According to hybrid DFT (HSE06), Mg2ZnO3 (space group I4/mmm) has a calculated least direct gap of 5.22 eV.

According to DFT (r2SCAN), Pd3Zr (space group P63/mmc) has a formation energy of -0.83 eV per atom.

At the the study of a defect (r²SCAN, against HSE06's band edges, with one trapped carrier's self-interaction removed) level, Li on Zn's site in CuZn14Ga3Al6TaV7N32 (space group P1) shows a defect's formation energy in mid-gap, under the growth that favours it of 0.57 eV.

At the DFT (r2SCAN) level, a (0001)-oriented surface of Cu3La2O2 (space group P-3m1) (slab: large) shows an adsorption energy of H by r2SCAN of -0.64 eV, an adsorption energy of CH3 by r2SCAN of 0.16 eV and an adsorption energy of H less that of CH3 by r2SCAN of -0.80 eV.

According to DFT (r2SCAN), HfTeCl3 (space group P2/c) has a formation energy of -1.66 eV per atom.

According to DFT (r2SCAN), a (011)-oriented surface of NiFe2Tb2Si5 (space group Ibam) has a work function of 4.08 eV.

At the r²SCAN+rVV10 level, Mg4Zn4Sn7As16 (space group P-4) shows a volume of 25.8 Å³ per atom.

According to hybrid DFT (HSE06), Sr-åkermanite (Sr2MgSi2O7) (space group P-421m) has a calculated least direct gap of 6.68 eV.

According to r²SCAN+rVV10, Bi2O2S (space group Pnnm) has a formation energy of -1.11 eV per atom.

According to hybrid DFT (HSE06), Y3SiN4F (space group I4/mcm) has a calculated band gap of 3.02 eV.

At the DFT (r2SCAN) level, Sn2Ba2AsP3 (space group Fmm2) shows an electronic permittivity by r2SCAN of 10.28.

At the r²SCAN (on a learned potential's structures, which DFT didn't relax again where its forces were small, with any size correction from that potential's own relaxations) level, Mo3Lu2O12 (space group P-421m) (remark: here with no correction for the supercell's size) shows a migration barrier for interstitial Cu along the easiest path of 0.69 eV.

According to DFT (r2SCAN), Ru3IrB4 (space group P-6m2) has a formation energy of -0.34 eV per atom.

At the r²SCAN+rVV10 level, a (001)-oriented surface of Sn7Mg2Te10 (space group P4/mmm) shows a surface energy of 0.28 J/m².

According to DFT (r2SCAN), Mg2BaAs2 (space group I4/mmm) has a volume of 25.8 Å³ per atom.

According to DFT (r2SCAN), In5Ac2Ba8SbO20 (space group Pmmm) has a calculated band gap with spin-orbit coupling of 0.17 eV.